Relaxed structures from a DFT study of the reaction Si-CH3 + CH3OH → Si-OCH3 + CH4 of one molecule with one Si-CH3 bond in organosilicate glass (SiCOH) with one methyl group to each Si (modelled as Si22C22O33H66)

They can include metastable forms, forms that only their symmetry keeps from distorting, and reference structures, such as a clean host or a free molecule. Many lattices were held, and may come from another functional. Learned potentials proposed many of the starting structures, and made any amorphous part.

A cell of the film with the gas or its products, at a minimum along the reaction's path (23 C, 70 H, 34 O and 22 Si atoms), relaxed in r2SCAN+rVV10:
149
Lattice="11.7805 -0.0868 0.4694 -0.0951 12.0112 -0.5051 0.4679 -0.5009 11.1745" pbc="T T T"
O 1.157 5.402 0.004
H 8.595 4.98 0.141
O 0.942 10.927 0.25
C 10.394 0.094 0.477
H 10.743 1.131 0.49
Si 2.641 5.363 0.691
H 6.538 5.846 0.66
H 8.106 9.276 0.669
Si 2.486 10.64 0.658
O 3.101 6.88 1.04
C 8.961 8.701 1.042
H 7.495 11.68 1.016
H 9.938 11.86 0.976
O 7.791 2.613 1.08
H 3.596 0.871 1.289
H 5.502 8.897 1.335
H 8.566 7.821 1.558
O 2.469 9.361 1.661
H 9.482 9.325 1.769
H 10.397 4.08 1.907
H 4.25 11.718 1.871
C 3.385 0.058 1.99
H 0.892 1.332 2.002
H 2.512 3.26 1.986
C 6.954 11.778 1.962
C 2.684 4.317 2.206
Si 3.317 8.055 2.153
H 6.524 10.807 2.218
H 6.235 0.477 2.296
H 9.275 5.397 2.261
C 5.116 8.484 2.272
H 5.722 7.606 2.522
H 0.39 2.913 2.645
Si 8.169 3.184 2.567
C 9.577 4.388 2.562
C 0.219 1.836 2.699
H 3.679 4.398 2.659
H 6.255 4.725 2.659
H 2.818 0.454 2.835
H 10.973 1.564 2.846
H 1.951 4.629 2.955
H 11.414 8.934 3.101
H 5.264 9.225 3.067
C 6.633 3.918 3.298
O 8.677 1.888 3.429
H 5.839 3.166 3.391
O 9.36 11.407 3.402
H 9.972 4.449 3.584
Si 8.169 0.386 3.781
H 1.604 7.313 3.785
C 2.683 7.498 3.797
H 9.903 8.351 3.833
C 10.792 8.966 4.003
H 3.181 6.571 4.1
H 6.819 4.323 4.296
Si 0.39 1.242 4.425
H 3.585 10.996 4.356
Si 10.382 10.701 4.465
O 11.755 11.565 4.514
H 4.849 0.297 4.629
H 2.889 8.245 4.57
H 7.596 8.938 4.654
H 11.356 8.509 4.821
O 1.902 1.471 4.975
H 0.664 4.893 4.967
O 7.401 0.46 5.218
H 4.324 4.87 5.221
C 4.198 -0.188 5.361
H 1.421 9.743 5.389
H 6.541 10.113 5.44
C 7.219 9.276 5.628
H 4.734 11.407 5.647
O 11.108 1.957 5.812
C 1.174 4.892 5.937
O 9.651 10.764 5.931
H 1.776 3.982 6.001
H 1.842 5.757 5.96
Si 2.966 0.965 6.096
H 6.646 8.45 6.06
O 6.23 2.597 6.237
C 4.667 4.938 6.258
H 5.602 5.506 6.273
H 8.169 5.851 6.358
C 1.138 9.565 6.431
Si 7.296 1.418 6.518
O 3.645 2.306 6.711
H 1.363 8.524 6.675
Si 8.625 9.773 6.72
H 3.92 5.495 6.83
O 8.718 2.049 6.878
Si 4.933 3.262 6.965
H 11.833 9.601 6.971
O 9.49 8.474 7.141
Si 10.295 2.243 7.187
O 2.171 0.208 7.293
C 8.142 5.989 7.446
O 10.521 3.815 7.526
Si 1.966 10.778 7.537
O 10.987 6.39 7.633
H 5.094 7.925 7.614
O 6.709 0.523 7.739
Si 11.688 4.918 7.729
H 7.184 6.444 7.711
H 8.181 4.994 7.902
O 3.47 10.278 7.932
Si 9.543 7.072 7.955
O 8.107 10.528 8.075
H 10.804 0.127 8.322
H 1.714 7.617 8.532
C 10.866 1.189 8.573
O 5.204 3.356 8.561
C 5.336 8.224 8.639
H 6.425 8.304 8.731
H 11.906 1.41 8.832
O 0.538 4.815 8.757
H 3.034 6.488 8.905
O 1.115 11.027 8.888
Si 7.128 -0.355 9.034
Si 4.548 9.837 9.065
O 5.703 10.987 9.14
H 2.566 2.011 9.338
C 2.175 7.021 9.326
H 5.01 7.424 9.305
H 10.246 1.365 9.454
O 9.494 7.422 9.542
H 3.74 0.727 9.642
H 9.517 4.825 9.647
O 8.354 3.16 9.854
C 3.368 1.687 10.009
Si 0.968 5.802 9.987
Si 4.707 2.948 10.053
H 6.786 5.293 10.071
H 2.543 7.701 10.096
O 7.79 0.591 10.165
C 9.365 4.027 10.368
O 11.488 8.969 10.37
H 10.309 3.488 10.505
O 3.827 9.757 10.511
Si 12.107 10.443 10.68
Si 7.59 2.079 10.796
O 4.167 4.298 10.771
H 7.506 6.734 10.829
Si 10.494 7.751 10.784
O 6.004 2.397 10.878
C 6.769 5.941 10.949
H 10.022 -0.474 10.954
H 2.925 1.526 10.997
H 5.773 6.358 11.072
O 11.419 6.437 11.072

A cell of the film after the reaction, with the volatile product taken out (22 C, 66 H, 34 O and 22 Si atoms), relaxed in r2SCAN+rVV10:
144
Lattice="11.7805 -0.0868 0.4694 -0.0951 12.0112 -0.5051 0.4679 -0.5009 11.1745" pbc="T T T"
O 1.209 5.379 -0.065
O 0.945 10.767 0.324
C 10.489 0.084 0.533
H 10.892 1.101 0.535
Si 2.667 5.451 0.671
H 8.009 9.1 0.679
Si 2.518 10.678 0.726
O 7.8 2.597 1.039
O 2.967 7.001 1.031
H 5.544 8.813 0.99
H 7.481 11.573 1.03
H 10.034 11.875 1.038
C 8.894 8.574 1.052
H 3.279 1.042 1.217
H 8.545 7.67 1.563
H 9.375 9.221 1.787
O 2.683 9.495 1.827
C 3.293 0.22 1.937
H 10.436 4.013 1.904
H 5.789 7.315 1.896
C 5.303 8.297 1.926
H 2.573 3.356 1.998
C 6.933 11.763 1.958
H 0.896 1.384 2.071
H 9.301 5.35 2.116
Si 3.471 8.098 2.133
H 4.34 0.023 2.184
H 6.272 0.509 2.236
C 2.729 4.42 2.196
H 6.425 10.843 2.258
Si 8.181 3.166 2.524
C 9.59 4.367 2.502
H 3.724 4.521 2.646
H 6.289 4.724 2.604
C 0.253 1.888 2.795
H 0.481 2.956 2.788
H 5.748 8.86 2.754
H 2.795 0.539 2.854
H 10.996 1.684 2.943
H 1.994 4.738 2.942
H 11.38 8.916 3.054
H 5.847 3.176 3.343
C 6.651 3.916 3.252
O 8.684 1.869 3.39
O 9.346 11.384 3.388
H 9.947 4.501 3.531
Si 8.165 0.376 3.764
H 9.908 8.31 3.843
C 3.03 7.574 3.852
H 1.949 7.439 3.962
C 10.79 8.942 3.977
H 3.52 6.634 4.124
H 6.835 4.325 4.25
H 3.556 10.995 4.282
Si 10.373 10.675 4.444
Si 0.391 1.209 4.493
O 11.751 11.531 4.492
H 4.829 0.292 4.605
H 3.348 8.331 4.578
H 11.393 8.501 4.777
H 7.591 8.703 4.764
H 0.596 4.824 4.943
O 1.881 1.411 5.104
O 7.401 0.472 5.2
H 4.271 4.785 5.208
C 4.196 -0.231 5.326
H 6.641 10.094 5.305
H 1.482 9.724 5.392
H 4.752 11.306 5.562
C 7.218 9.231 5.651
O 11.081 1.88 5.881
C 1.123 4.844 5.905
H 1.788 5.714 5.899
O 9.645 10.739 5.911
H 1.733 3.939 5.973
Si 3.002 0.894 6.163
C 4.623 4.892 6.238
H 5.542 5.486 6.228
H 6.541 8.55 6.176
O 6.26 2.609 6.26
H 8.103 5.995 6.282
C 1.161 9.528 6.421
Si 7.284 1.39 6.527
H 1.327 8.469 6.632
Si 8.63 9.757 6.722
O 3.691 2.236 6.765
H 3.866 5.443 6.802
H 11.863 9.621 6.939
O 8.709 1.959 6.962
Si 4.945 3.243 6.985
O 9.51 8.479 7.171
Si 10.281 2.193 7.257
O 2.288 0.111 7.396
C 8.115 6.014 7.379
O 10.483 3.781 7.543
O 10.961 6.357 7.622
Si 2.026 10.659 7.586
O 6.643 0.471 7.704
Si 11.657 4.883 7.716
H 8.179 4.977 7.723
H 7.162 6.426 7.722
Si 9.526 7.056 7.947
H 5.203 7.707 7.907
O 3.503 10.074 7.966
O 8.108 10.534 8.06
H 10.714 0.125 8.507
H 1.619 7.614 8.488
O 5.221 3.395 8.577
C 10.897 1.192 8.662
O 0.52 4.783 8.737
H 11.976 1.328 8.796
H 2.999 6.559 8.858
C 5.408 8.12 8.9
O 1.185 10.892 8.95
Si 7.098 -0.376 9.008
H 6.493 8.226 9.013
Si 4.58 9.755 9.142
O 5.701 10.937 9.133
H 2.557 2.221 9.314
C 2.112 7.044 9.281
H 9.429 4.814 9.524
O 9.46 7.363 9.543
H 10.395 1.499 9.582
H 5.068 7.388 9.639
H 3.607 0.877 9.767
O 8.318 3.132 9.8
Si 0.958 5.779 9.955
O 7.743 0.599 10.121
C 3.293 1.886 10.052
Si 4.719 3.052 10.084
H 2.444 7.744 10.05
C 8.927 4.304 10.338
O 11.422 8.93 10.417
O 3.853 9.784 10.584
Si 12.135 10.358 10.737
Si 7.562 2.073 10.771
O 4.286 4.452 10.8
H 8.178 4.983 10.771
Si 10.452 7.685 10.797
O 5.983 2.428 10.911
H 10.105 -0.443 11.021
H 2.777 1.825 11.016
H 9.675 4.047 11.091
O 11.404 6.384 11.068

A cell of the film after the reaction, with the volatile product taken out (22 C, 66 H, 34 O and 22 Si atoms), relaxed in r2SCAN+rVV10:
144
Lattice="11.7805 -0.0868 0.4694 -0.0951 12.0112 -0.5051 0.4679 -0.5009 11.1745" pbc="T T T"
O 1.179 5.414 0.04
H 7.131 5.173 0.25
O 1.01 10.489 0.301
C 10.657 0.037 0.633
H 11.128 1.025 0.649
Si 2.649 5.511 0.745
H 8.02 9.165 0.689
Si 2.597 10.609 0.659
H 2.771 1.035 0.911
H 5.635 8.656 0.851
H 10.251 3.262 0.954
H 9.41 4.809 1.061
O 2.907 7.066 1.118
C 8.889 8.607 1.05
H 7.28 11.473 1.111
H 10.22 11.822 1.143
O 7.207 2.53 1.209
H 4.283 0.393 1.529
C 3.195 0.31 1.611
C 9.697 3.92 1.632
H 8.518 7.708 1.554
H 5.767 7.091 1.658
C 5.42 8.124 1.785
H 9.398 9.23 1.787
O 2.931 9.593 1.882
H 2.619 3.397 2.042
C 6.829 11.652 2.092
H 0.913 1.545 2.179
Si 3.603 8.126 2.152
C 2.795 4.457 2.25
Si 8.221 3.086 2.371
H 10.392 4.25 2.411
H 6.112 0.359 2.454
H 6.398 10.717 2.459
H 2.905 0.588 2.628
H 3.822 4.543 2.627
H 6.018 8.579 2.581
C 0.246 1.999 2.915
H 11 1.806 3.03
H 0.472 3.067 2.972
H 6.975 5.143 2.982
H 11.377 8.905 3.045
H 2.118 4.765 3.053
O 8.705 1.775 3.227
O 9.324 11.339 3.409
C 7.258 4.21 3.486
Si 8.155 0.344 3.764
H 6.343 3.717 3.83
C 3.246 7.665 3.909
H 9.922 8.296 3.859
C 10.806 8.93 3.98
H 2.168 7.567 4.08
H 3.719 6.714 4.174
H 3.55 11.036 4.183
H 7.839 4.468 4.378
Si 10.386 10.661 4.448
H 4.797 0.356 4.533
O 11.752 11.537 4.457
Si 0.376 1.216 4.565
H 3.627 8.426 4.6
H 11.425 8.488 4.767
H 7.614 8.717 4.829
H 0.606 4.73 5.041
H 4.19 4.667 5.085
C 4.2 -0.214 5.25
O 7.463 0.562 5.221
O 1.865 1.394 5.178
H 6.72 10.157 5.338
H 1.517 9.655 5.399
H 4.792 11.293 5.431
C 7.257 9.275 5.702
H 5.556 5.395 5.949
O 9.705 10.733 5.936
O 11.061 1.812 6.006
C 1.129 4.786 6.003
H 1.78 5.665 5.975
H 1.751 3.892 6.099
C 4.613 4.854 6.077
Si 3.028 0.86 6.176
H 8.222 6.022 6.194
H 6.544 8.635 6.232
O 6.288 2.637 6.346
C 1.152 9.505 6.421
Si 7.295 1.401 6.587
H 3.919 5.496 6.625
H 1.221 8.439 6.656
O 3.719 2.201 6.775
Si 8.685 9.774 6.767
H 11.872 9.689 6.908
Si 4.922 3.271 6.962
O 8.699 1.943 7.116
O 9.545 8.483 7.222
C 8.175 5.997 7.29
O 2.373 0.04 7.418
Si 10.277 2.168 7.38
O 10.471 3.761 7.638
H 8.262 4.951 7.599
H 7.192 6.368 7.591
Si 2.077 10.582 7.586
O 6.623 0.425 7.702
O 10.988 6.341 7.678
Si 11.653 4.854 7.804
H 5.27 7.597 7.823
O 3.541 9.941 7.923
Si 9.541 7.037 7.957
O 8.189 10.585 8.096
H 1.613 7.553 8.496
O 5.085 3.552 8.554
H 10.697 0.123 8.668
C 10.878 1.193 8.809
O 0.5 4.75 8.831
C 5.456 7.992 8.826
H 2.973 6.48 8.88
Si 7.096 -0.402 9.016
H 11.953 1.334 8.969
H 6.539 8.089 8.967
O 1.279 10.82 8.979
Si 4.628 9.622 9.089
O 5.734 10.814 9.09
H 2.229 2.692 9.206
C 2.105 7 9.301
H 3.078 1.178 9.538
H 5.097 7.248 9.545
O 9.418 7.3 9.56
H 10.351 1.516 9.712
H 7.058 4.997 9.759
C 2.917 2.197 9.899
Si 4.492 3.14 10.014
O 8.027 3.174 10.011
Si 0.938 5.775 10.025
H 2.464 7.716 10.042
O 7.636 0.602 10.163
H 8.793 5.068 10.167
O 11.38 8.91 10.336
Si 0.424 10.34 10.273
C 7.855 4.548 10.361
O 3.921 9.625 10.54
Si 7.234 2.021 10.836
O 5.63 2.257 10.78
O 4.251 4.533 10.838
Si 10.422 7.678 10.792
H 2.406 2.148 10.868
H 10.251 -0.413 11.149
O 11.382 6.396 11.107

A cell of the film after the gas was taken out (22 C, 66 H, 33 O and 22 Si atoms), relaxed in r2SCAN+rVV10:
143
Lattice="11.7805 -0.0868 0.4694 -0.0951 12.0112 -0.5051 0.4679 -0.5009 11.1745" pbc="T T T"
O 1.031 5.487 -0.011
O 0.798 10.704 0.265
C 10.398 0.143 0.517
H 10.838 1.145 0.525
Si 2.5 5.596 0.696
H 7.85 9.222 0.71
Si 2.379 10.749 0.659
H 5.428 8.869 0.917
H 2.828 1.165 0.973
H 10.178 3.5 1.084
O 2.757 7.152 1.061
C 8.74 8.701 1.074
H 7.223 11.599 1.069
O 7.155 2.653 1.19
H 9.268 5.01 1.185
H 10.042 -0.075 1.529
H 8.403 7.808 1.612
C 3.065 0.391 1.709
C 9.567 4.12 1.75
H 5.607 7.315 1.737
H 4.157 0.343 1.773
C 5.195 8.326 1.839
H 9.243 9.361 1.783
O 2.636 9.667 1.844
H 2.471 3.482 1.984
C 6.738 11.793 2.032
H 0.727 1.464 2.071
Si 3.367 8.232 2.128
C 2.64 4.54 2.2
H 6.048 0.521 2.356
Si 8.086 3.226 2.406
H 6.273 10.87 2.387
H 10.216 4.46 2.565
H 3.664 4.627 2.588
H 2.683 0.696 2.685
H 5.721 8.814 2.666
H 0.347 3.043 2.785
H 10.834 1.801 2.93
H 6.738 5.223 2.926
H 1.953 4.841 2.997
H 11.219 8.978 3.081
O 8.57 1.917 3.27
C 11.87 1.893 3.26
O 9.194 11.461 3.419
C 7.041 4.322 3.474
Si 8.026 0.464 3.752
H 6.134 3.8 3.799
C 2.974 7.73 3.864
H 9.733 8.397 3.859
H 1.895 7.61 4.009
C 10.625 9.014 4.002
H 3.458 6.782 4.121
H 3.373 11.12 4.16
H 7.576 4.635 4.378
H 4.628 0.435 4.507
Si 0.213 1.294 4.484
Si 10.227 10.751 4.467
O 11.607 11.609 4.486
H 3.327 8.483 4.578
H 11.216 8.56 4.804
H 7.429 8.812 4.881
H 0.458 4.91 5.013
O 1.69 1.527 5.112
H 4.041 4.798 5.073
C 4.015 -0.12 5.223
O 7.292 0.641 5.197
H 1.314 9.813 5.353
H 6.558 10.274 5.365
H 4.593 11.398 5.427
C 7.08 9.391 5.745
O 10.87 1.939 5.863
C 0.967 4.94 5.984
H 5.388 5.516 5.977
H 1.621 5.817 5.986
O 9.538 10.823 5.951
Si 2.838 0.974 6.122
H 1.585 4.041 6.065
C 4.449 4.961 6.075
O 6.127 2.734 6.306
H 7.677 6.467 6.322
H 6.358 8.772 6.287
C 1.09 9.543 6.39
H 1.397 8.505 6.542
Si 7.128 1.494 6.553
H 3.741 5.581 6.631
O 3.547 2.304 6.725
Si 8.511 9.891 6.806
Si 4.757 3.362 6.929
H 11.784 9.502 6.99
O 8.54 2.044 7.074
Si 10.134 2.259 7.27
H 8.191 5.076 7.284
C 7.924 6.135 7.336
O 9.353 8.603 7.3
O 2.148 0.165 7.353
Si 1.919 10.71 7.547
O 10.323 3.845 7.566
O 10.765 6.436 7.642
O 6.459 0.539 7.685
Si 11.47 4.971 7.769
H 5.094 7.79 7.852
O 3.415 10.178 7.93
H 7.027 6.229 7.953
Si 9.333 7.132 7.99
O 8.022 10.728 8.12
H 10.647 0.188 8.481
O 4.94 3.612 8.522
H 1.43 7.661 8.476
C 10.783 1.259 8.661
H 11.851 1.439 8.82
H 2.803 6.59 8.833
C 5.307 8.203 8.843
H 7.675 3.725 8.935
H 6.393 8.302 8.948
O 1.065 10.917 8.911
Si 6.952 -0.227 9.033
Si 4.478 9.833 9.113
H 2.11 2.704 9.223
O 5.591 11.023 9.165
O 12.073 4.78 9.276
C 1.936 7.101 9.268
H 3.021 1.221 9.533
H 10.253 1.515 9.583
O 9.252 7.332 9.602
H 4.97 7.469 9.583
C 2.825 2.23 9.905
Si 4.372 3.224 9.999
H 9.051 3.643 10.041
C 7.958 3.679 9.989
Si 0.776 5.872 10.002
H 2.303 7.813 10.011
O 7.547 0.824 10.104
O 11.203 8.998 10.328
H 7.632 4.616 10.457
O 3.721 9.8 10.539
Si 11.993 10.377 10.684
Si 7.158 2.246 10.82
O 5.534 2.398 10.784
O 4.099 4.63 10.786
Si 10.263 7.758 10.811
H 2.329 2.15 10.879
H 10.004 -0.349 11.016
O 11.25 6.501 11.135

A cell of the film with the gas or its products, at a minimum along the reaction's path (23 C, 70 H, 34 O and 22 Si atoms), relaxed in r2SCAN+rVV10:
149
Lattice="11.7805 -0.0868 0.4694 -0.0951 12.0112 -0.5051 0.4679 -0.5009 11.1745" pbc="T T T"
O 1.027 5.656 0.288
O 10.748 7.194 0.36
O 0.872 10.659 0.415
H 9.923 3.297 0.585
H 11.146 1.27 0.738
Si 2.614 5.677 0.684
C 10.621 0.312 0.788
H 7.67 9.268 0.788
Si 2.437 10.798 0.838
H 9.341 4.934 0.913
O 3.043 7.205 1.028
H 7.359 11.571 1.069
H 2.665 1.216 1.216
O 6.876 2.888 1.203
C 8.556 8.807 1.231
C 9.557 3.964 1.372
H 5.59 8.691 1.578
H 10.348 0.142 1.835
H 2.806 3.486 1.797
H 8.231 7.914 1.775
C 3.002 0.462 1.935
H 8.974 9.516 1.948
H 4.095 0.521 1.957
O 2.707 9.673 1.974
C 6.837 11.733 2.018
H 10.382 4.12 2.077
C 2.944 4.532 2.086
H 6.091 0.39 2.314
H 0.703 1.771 2.329
Si 8.078 3.296 2.26
Si 3.315 8.197 2.296
H 3.983 4.639 2.417
H 6.448 10.776 2.374
C 5.151 8.324 2.512
H 5.603 7.347 2.723
H 2.631 0.722 2.926
H 2.297 4.725 2.945
H 7.007 5.405 2.966
O 8.543 1.951 3.085
H 11.139 9.131 3.138
C 0.213 2.227 3.19
H 0.56 3.261 3.276
H 5.443 9.023 3.305
H 10.917 2.162 3.46
C 7.416 4.524 3.473
H 1.379 7.425 3.599
O 9.234 11.648 3.606
Si 8.036 0.552 3.732
C 2.451 7.544 3.794
H 9.672 8.571 3.963
H 6.626 4.098 4.098
H 8.209 4.867 4.148
H 2.855 6.573 4.095
C 10.589 9.155 4.085
H 4.638 11.671 4.112
H 3.23 10.606 4.23
H 4.388 3.338 4.468
H 2.554 8.228 4.64
Si 10.26 10.886 4.623
O 11.667 11.698 4.634
Si 0.489 1.323 4.764
H 4.964 7.67 4.843
H 11.198 8.654 4.845
C 3.914 11.235 4.809
O 7.2 0.843 5.104
H 4.77 4.932 5.142
H 7.514 8.846 5.115
O 2.06 1.302 5.19
C 4.217 4.007 5.322
H 3.149 4.219 5.348
H 6.817 10.449 5.426
O 5.263 7.04 5.512
H 4.466 10.609 5.518
H 0.958 5.057 5.595
H 1.146 9.678 5.597
C 7.198 9.54 5.903
O 9.638 10.91 6.141
Si 3.079 0.536 6.209
H 3.352 6.582 6.223
O 11.44 1.997 6.388
H 6.371 9.056 6.428
Si 7.33 1.552 6.551
O 6.42 2.883 6.594
H 7.47 6.716 6.645
C 4.299 7.007 6.566
C 1.074 9.325 6.631
H 1.486 3.797 6.724
C 1.146 4.835 6.65
H 1.471 8.308 6.671
O 4.084 1.635 6.836
O 8.854 1.948 6.838
Si 4.81 3.087 6.789
H 1.955 5.48 7.002
H 4.108 8.003 6.976
Si 8.618 9.967 7.002
H 8.232 5.23 7.22
H 4.704 6.361 7.348
O 2.224 -0.089 7.444
H 11.79 9.186 7.352
Si 10.299 2.254 7.499
C 7.917 6.234 7.521
O 9.441 8.66 7.487
O 6.755 0.535 7.668
Si 1.949 10.513 7.735
O 10.317 3.846 7.832
O 10.767 6.439 7.823
Si 11.426 4.985 8.141
O 3.43 9.946 8.143
Si 9.355 7.186 8.173
O 4.595 3.766 8.254
H 7.13 6.117 8.271
O 8.123 10.76 8.35
H 6.08 8.142 8.357
H 1.24 7.71 8.689
H 10.701 0.197 8.759
H 7.574 3.765 8.859
C 10.644 1.263 8.997
H 2.641 6.669 9.021
Si 7.029 -0.168 9.098
O 1.099 10.86 9.071
O 5.575 11.143 9.092
H 1.873 2.822 9.239
C 5.575 8.332 9.305
Si 4.576 9.877 9.302
H 2.809 1.327 9.396
H 11.608 1.559 9.426
C 1.79 7.188 9.476
H 4.977 7.451 9.562
O 11.82 4.87 9.724
H 9.872 1.399 9.757
C 2.658 2.323 9.819
Si 4.199 3.33 9.78
O 9.301 7.362 9.793
C 7.843 3.764 9.92
H 8.932 3.738 9.989
H 6.356 8.436 10.069
O 7.489 0.919 10.203
H 2.187 7.935 10.169
H 7.505 4.72 10.34
Si 0.671 6.001 10.34
O 5.401 2.509 10.521
O 3.972 4.743 10.564
O 11.098 9.14 10.583
O 3.85 9.983 10.736
H 2.277 2.214 10.841
Si 7.007 2.377 10.785
Si 12.041 10.428 10.887
Si 10.194 7.875 11.058
H 10.169 -0.108 11.377

A cell of the film with the gas or its products, at a minimum along the reaction's path (23 C, 70 H, 34 O and 22 Si atoms), relaxed in r2SCAN+rVV10:
149
Lattice="11.7805 -0.0868 0.4694 -0.0951 12.0112 -0.5051 0.4679 -0.5009 11.1745" pbc="T T T"
O 1.117 5.778 0.309
O 10.739 7.194 0.395
O 0.978 10.594 0.425
H 9.888 3.264 0.461
Si 2.727 5.733 0.596
H 11.434 1.319 0.747
H 9.339 4.911 0.804
H 7.526 9.005 0.834
Si 2.541 10.836 0.83
C 10.838 0.409 0.871
O 3.264 7.222 0.963
O 6.813 2.956 1.137
H 7.286 11.397 1.089
H 2.481 1.243 1.316
C 9.543 3.935 1.255
C 8.461 8.652 1.277
H 2.898 3.489 1.61
H 8.252 7.714 1.803
H 10.605 0.305 1.936
H 10.379 4.073 1.95
C 3.111 4.515 1.926
O 2.949 9.695 1.904
C 2.939 0.512 1.992
H 4.015 0.718 1.989
H 8.785 9.393 2.011
C 6.798 11.626 2.043
Si 8.068 3.283 2.161
H 4.18 4.558 2.165
H 6.031 0.249 2.322
Si 3.283 8.154 2.314
H 5.723 8.367 2.267
H 0.719 2.032 2.446
H 6.436 10.692 2.483
H 2.549 4.696 2.844
O 8.514 1.898 2.922
H 1.018 7.416 2.912
H 2.566 0.682 3.002
H 7.113 5.413 2.961
C 4.99 8.073 3.026
H 11.162 9.195 3.111
H 5.23 7.05 3.338
C 0.25 2.414 3.353
C 7.479 4.493 3.432
H 0.612 3.433 3.523
C 1.964 7.533 3.455
O 9.253 11.659 3.537
H 10.95 2.379 3.643
Si 8.038 0.532 3.654
H 2.226 6.559 3.881
H 9.698 8.629 3.931
H 5.117 8.731 3.892
H 6.674 4.073 4.04
H 8.295 4.762 4.113
C 10.615 9.211 4.06
H 4.608 11.56 4.099
H 1.791 8.213 4.291
H 3.225 10.487 4.336
H 4.362 3.269 4.37
Si 10.271 10.938 4.588
Si 0.54 1.375 4.841
H 11.223 8.702 4.814
C 3.922 11.154 4.851
O 7.267 0.9 5.043
H 4.816 4.843 5.024
O 11.753 -0.23 5.115
H 7.549 8.827 5.116
O 2.117 1.267 5.219
C 4.234 3.941 5.229
H 3.179 4.204 5.281
H 3.753 6.765 5.445
H 6.807 10.4 5.441
H 0.942 5.026 5.555
H 1.184 9.72 5.573
H 4.51 10.569 5.566
C 7.23 9.508 5.914
H 5.436 6.965 5.997
O 9.626 10.965 6.098
Si 3.121 0.482 6.237
C 4.384 7.135 6.263
H 4.214 8.21 6.366
Si 7.436 1.623 6.476
O 6.471 2.919 6.518
H 7.807 6.649 6.46
H 6.43 9.012 6.469
O 11.575 1.987 6.557
C 1.22 4.93 6.611
H 1.531 8.318 6.609
C 1.103 9.324 6.59
O 8.952 2.084 6.724
Si 4.855 3.037 6.7
O 4.176 1.574 6.811
H 1.642 3.931 6.76
H 1.994 5.669 6.847
Si 8.655 9.995 6.987
H 11.818 9.151 7.289
H 8.307 5.228 7.376
O 2.273 -0.103 7.497
Si 10.34 2.321 7.537
C 8.033 6.282 7.468
O 4.041 6.545 7.505
O 9.519 8.718 7.479
O 6.913 0.611 7.611
H 4.368 5.633 7.578
Si 1.956 10.473 7.746
O 10.854 6.506 7.84
O 10.414 3.912 7.865
O 4.606 3.783 8.133
Si 11.531 5.057 8.15
H 7.122 6.344 8.068
O 3.419 9.867 8.142
Si 9.441 7.247 8.175
O 8.153 10.781 8.334
H 6.008 8.093 8.379
H 10.617 0.252 8.805
H 7.524 3.731 8.757
H 1.124 7.923 8.831
O 5.559 11.174 8.867
Si 7.056 -0.14 9.032
H 2.595 6.963 9.009
C 10.531 1.313 9.054
H 1.845 2.896 9.109
O 1.078 10.782 9.075
H 2.747 1.383 9.322
Si 4.604 9.913 9.256
C 5.626 8.394 9.355
H 11.463 1.61 9.548
C 1.742 7.379 9.552
C 2.617 2.397 9.706
Si 4.178 3.368 9.668
O 11.94 4.946 9.727
H 9.712 1.429 9.764
C 7.789 3.762 9.818
O 9.348 7.423 9.789
H 5.063 7.55 9.763
H 8.878 3.759 9.896
H 6.487 8.592 10.005
O 7.433 0.913 10.2
H 7.43 4.724 10.208
H 2.117 8.096 10.286
O 5.354 2.529 10.427
O 3.979 4.805 10.406
Si 0.718 6.097 10.367
H 2.232 2.335 10.731
Si 6.955 2.394 10.718
O 3.94 10.198 10.694
O 11.037 9.211 10.781
Si 12.102 10.425 10.958
Si 10.173 7.879 11.124
H 10.364 0.047 11.507
